| Formula | Case | Method | Remark | Result |
|---|---|---|---|---|
| amorphous SiO2 surface with an OH density of 4.1 nm⁻² | etch step (*O)2SiF(OH) + HF(g) + H2O(g) → (*O)2SiF2 + H2O(g) + H2O(g) (HF replacing OH, with H2O as the proton's relay), Si site with initial d(Si–F) = 1.59 Å and d(Si–O) = 1.59, 1.61, 1.63 Å, 1.45 nm² supercell | HSE06-D3(BJ)//r²SCAN+rVV10 | r2SCAN+rVV10 missed its lab check on barriers; one patch of a glass that a learned potential made; one site of one small amorphous model; the products lie above the transition state; the reference surface relaxed to a lower form; the saddle covers only part of the step; the surface is metastable, as it has a lower form | activation barrier relative to the adsorbed state 0.65 eV; apparent activation barrier relative to the separated reactants -0.57 eV; maximum energy climb along the path through desorption, from any state to a later one 1.07 eV |
| otherwise H-terminated Si(001)-(2×1) | reaction SiH2CH3* → SiH* + CH4(g) (elimination from an adsorbed fragment; the group's CH3 leaves with one of its own H atoms) at the two atoms of one dimer (Ge-SiH2CH3 and Ge-H), in-plane supercell area 2.36 nm² | HSE06-D3(BJ)//r²SCAN+rVV10 | not checked against measurements | activation energy E_a 2.83 eV; reverse barrier from the adsorbed products 1.25 eV |
| dimerized Si(100)-(2×1) surface saturated with one Cl atom per dimer atom | reaction SiCl4 → SiCl3* + Cl* (opening one of the surface's Si-Si bonds), in-plane cell area 1.18 nm² | r²SCAN+rVV10 | this method missed its lab check on barriers | activation energy from the adsorbed state 3.87 eV; ΔE_TS (vs. separated reactants) 3.59 eV |
| amorphous Si3N4, surface groups: 4.3 NH2/nm² + 4.3 NH/nm² | reaction [C5H7O2]* + Hf(OtBu)4 → OtBu* + [C5H7O2]Hf(OtBu)3 (Hf(OtBu)4 = tetrakis(tert-butoxo)hafnium) at a full inhibitor layer of acetylacetone (enol) (bound by Hacac + NH2* → C5H7O2* + NH3; 3.4 per nm²), less one molecule per cell,, in-plane cell area 1.16 nm² | optB88-vdW//r²SCAN+rVV10 | not checked against measurements; crowded by its periodic images; from a constrained structure, not a true saddle; its edge-sharing tetrahedra may be unusually reactive; one patch of a glass that a learned potential made; the slab has a lower form | activation energy from the adsorbed state 4.79 eV |
| Ge(110) surface with its remaining dangling bonds terminated by H | reaction SiH3CH3(g) → SiH2CH3* + H* (dissociative adsorption) at two bonded surface atoms (bare Ge and bare Ge), in-plane supercell area 1.36 nm² | HSE06-D3(BJ)//r²SCAN+rVV10 | r2SCAN+rVV10 missed its lab check on barriers | activation barrier relative to the adsorbed state 0.79 eV; relative energy of the transition state (zero = separated reactants) 0.24 eV; reverse barrier height E_b,rev 2.06 eV; maximum uphill energy along the reaction pathway, from any state to any later one 0.79 eV |
| hydroxylated α-Al2O3(0001) surface (15.3 bridging OH nm⁻²) | reaction O-AlMe(OiPr)* + O3 → O-Al(OiPr)(OOOMe)* (oxidant's insertion; following O-H* + AlMe2(OiPr) → O-AlMe(OiPr)* + CH4; the grafted Al is bonded to one O and one OH of the surface), in-plane supercell area 1.37 nm² | RPBE//r²SCAN+rVV10 | not checked against measurements; a barrierless path may exist; a higher saddle may lie on the way; a lower path may exist; its electronic state is in doubt; one determinant describes ozone poorly; the saddle covers only a later part of the step; the saddle may be that of another motion | activation barrier relative to the start of the reaction pathway 0.12 eV; relative energy of the transition state (zero = separated reactants) -0.36 eV; reverse barrier height E_b,rev 2.04 eV |
| GaN (10-10) surface, otherwise clean | reaction Zn(C2H5)2(g) + NH2* → NH(ZnC2H5)* + C2H6(g) (exchange with a surface group; the two bonds swap partners) at a surface Ga atom, adjacent N-H group, surface supercell of 1.32 nm² | HSE06-D3(BJ)//r²SCAN+rVV10 | not checked against measurements; a barrierless path may exist; a higher saddle may lie on the way; the saddle covers only a later part of the step | activation barrier relative to the start of the reaction pathway 1.49 eV; relative energy of the transition state (zero = separated reactants) -1.73 eV; reverse barrier from the adsorbed products 0.44 eV |
| bare TiN(100) surface | reaction Ru(EtCp)(dmpd) → Ru(EtCp)* + dmpd* (Ru(EtCp)(dmpd) = (2,4-dimethylpentadienyl)(ethylcyclopentadienyl)ruthenium) at a full inhibitor layer of acetic acid (bound by AcOH → C2H3O2* + ½ H2; 5.6 per nm²), in-plane cell area 1.78 nm² | optB88-vdW//r²SCAN+rVV10 | not checked against measurements; from a constrained structure, not a true saddle; its electronic state is in doubt | activation energy from the adsorbed state 7.11 eV |
| unrelaxed (coherent) Si0.75Ge0.25(001)-(2×1) layer with the in-plane lattice of Si, −1.0% strain, Cl-terminated surface | reaction SiCl2(g) + Cl* → SiCl3* (insertion in a surface bond) at a surface Si atom, in-plane supercell area 2.36 nm² | r²SCAN+rVV10 | not checked against measurements; one random arrangement of the alloy | activation barrier relative to the adsorbed state 0.28 eV; relative energy of the transition state (zero = separated reactants) 0.01 eV; reverse barrier height E_b,rev 1.71 eV; maximum uphill energy along the reaction pathway, from any state to any later one 0.28 eV |
| hydroxylated monoclinic ZrO2(-111) with 4.5 bridging OH nm⁻² | reaction C3H9OSi* + H2O → C3H10OSi + OH* at a full inhibitor layer of (dimethylamino)trimethylsilane (bound by SiMe3(NMe2) + H* → SiC3H9* + C2H7N; 3.0 per nm²), in-plane cell area 1.33 nm² | optB88-vdW//r²SCAN+rVV10 | r2SCAN+rVV10 missed its lab check on layers' densities and losses; a higher saddle may lie on the way | activation energy from the adsorbed state 0.89 eV; ΔE_TS (vs. separated reactants) 0.13 eV |